| compound | space group | system | method | calculated band gap [eV] |
|---|---|---|---|---|
| tetragonal Rb2AuH5 | I4mm | (001) biaxial strain, ε = +2.4% | GW (G0W0@r²SCAN) | 3.79 |